DFT results

Task: estimate the HSE06 result for In migration by the interstitial mechanism in La2O3 (P-3m1) (hexagonal, charge +3).
Answer: migration barrier within the (0 0 1) plane 1.34 eV

Q: What does r²SCAN give for the 193Ir Mössbauer spectrum of IrRh5Zr6 (#71)?
A: The Ir quadrupole splitting is 0.32 mm/s, the iridium electric field gradient (V_zz) is 2.03 ×10²¹ V/m² and the Ir-site field-gradient asymmetry parameter is 0.32.

Q: What does r²SCAN give for AuPtSbO6 (#15)?
A: The effective hole mass parallel to b is 1.6 m0, the effective mass of holes at 6° to the ab-plane normal is 2.1 m0 and the effective hole mass along a direction 6° from the a axis is 3.0 m0.

Q: What does HSE06 with spin–orbit coupling give for the ZnTe0.9375S0.0625–InSb0.3125P0.6875 heterointerface on InAs(110)?
A: The calculated band gap of InSb0.3125P0.6875 is 0.592 eV.

Q: What does r²SCAN give for PtPd4Mg5 (#123)?
A: The platinum electric field gradient (V_zz) is -3.65 ×10²¹ V/m² and the Pt-site field-gradient asymmetry parameter is 0.00.

Q: What does HSE06 give for VFeKS3 (#11)?
A: The calculated smallest direct gap is 1.71 eV.

Task: estimate the r2SCAN with HSE06 band edges result for a vacant O site (Vac_O) in columbite-type Nb2MgO6 (Wyckoff position 8d at (0.08, 0.12, 0.59), chemical potential limit that minimizes the defect formation energy) (remark: further charges may be stable).
Answer: defect formation energy at mid-gap -0.33 eV

Task: estimate the r2SCAN with spin–orbit coupling result for Ir2FeGe4 (#12).
Answer: magnetocrystalline anisotropy constant 0.20 MJ/m³ and magneto-crystalline anisotropy energy E_MCA 0.15 meV per magnetic atom

Task: estimate the r²SCAN result for W3Gd2O12 (#60).
Answer: u_rms(O) along a at 298 K 0.189 Å, rms displacement of O along the b axis at 298 K 0.191 Å and square root of the c-axis mean-square displacement (MSD) of O at 298 K 0.186 Å

Task: estimate the r²SCAN result for Co11Dy3B4 (#191).
Answer: energy above the ground-state hull 32 meV atom⁻¹, DOS at the Fermi level 0.47 per eV per atom and bare electronic specific heat coefficient γ 19.8 mJ/(mol K²)

Task: estimate the r²SCAN result for Y2Co2Ag (Cmmm).
Answer: slowest magnon speed 64 km/s

Task: estimate the r²SCAN result for CuGdO3 (#167).
Answer: Néel point 765 K

Task: estimate the r2SCAN+rVV10 shifted to the HSE06 gap result for PaS2Br2 (#12).
Answer: α_dir(589 nm) 4.3 per μm

Task: estimate the HSE06 with spin–orbit coupling result for electrons in CaPtGe2 (Immm).
Answer: Seebeck coefficient α for a doping density of 1e+18/cm³ at room temperature -4 μV/K, Seebeck coefficient α for a doping density of 1e+19/cm³ at room temperature -4 μV/K and Seebeck coefficient α for a doping density of 1e+21/cm³ at room temperature -2 μV/K

Q: What does r²SCAN give for low-cristobalite AlPO4 (remark: signs depend on the cell's orientation)?
A: The nonlinear optical coefficient d14 is 0.11 pm/V.

Task: estimate the r2SCAN with spin–orbit coupling result for NaBaCrH6 (F-43m).
Answer: magnetocrystalline anisotropy constant -0.0009 MJ/m³ and magneto-crystalline anisotropy energy E_MCA -0.0007 meV per magnetic atom

Task: estimate the r²SCAN result for the 193Ir Mössbauer spectrum of IrNiGe2 (#31).
Answer: Ir quadrupole splitting 2.23 mm/s, iridium electric field gradient (V_zz) 14.4 ×10²¹ V/m² and Ir-site field-gradient asymmetry parameter 0.08

Q: What does r2SCAN with HSE06 band edges give for antisite Ba on the Ca sublattice (Ba_Ca) in Ca2BaSi3O9 (#2) (2i, frac. coords. 0.27 0.22 0.49, growth conditions minimizing the defect's E_form)?
A: The defect formation energy at mid-gap is 0.36 eV.

Task: estimate the r²SCAN result for IrNiGe (#62).
Answer: abs(C_Q) for Ir 161 MHz and highest zero-field quadrupole resonance frequency of the Ir nuclei 80.7 MHz

Q: What does r²SCAN give for Ti3NiIr2Al3 (P-62m)?
A: The iridium electric field gradient (V_zz) is 27.9 ×10²¹ V/m², the Ir-site field-gradient asymmetry parameter is 0.00, the abs(C_Q) for Ir is 551 MHz and the highest zero-field quadrupole resonance frequency of the Ir nuclei is 276 MHz.

Task: estimate the r2SCAN with spin–orbit coupling result for Sc3Fe4P4 (Immm).
Answer: magnetocrystalline anisotropy constant 0.13 MJ/m³ and magneto-crystalline anisotropy energy E_MCA 0.031 meV per magnetic atom

Q: What does r²SCAN give for AuPtAgF6 (#163)?
A: The gold electric field gradient (V_zz) is 7.98 ×10²¹ V/m², the Au-site field-gradient asymmetry parameter is 0.00, the abs(C_Q) for Au is 106 MHz and the highest zero-field quadrupole resonance frequency of the Au nuclei is 52.8 MHz.

Q: What does HSE06 with spin–orbit coupling give for γ-InSe (#160)?
A: The Seebeck coefficient S_c of the undoped material at 600 K is -24 μV/K.

Task: estimate the r²SCAN result for Rb8Au2HgO (P-1).
Answer: abs(C_Q) for Hg 228 MHz and highest zero-field quadrupole resonance frequency of the Hg nuclei 127 MHz